DFT (PBEsol) gives HfW2TiO8 (P2/m) an energy of formation of -2.6 eV per atom.
LAK predicts that SnGe (Imm2) has a theoretical band gap of 0.0 eV.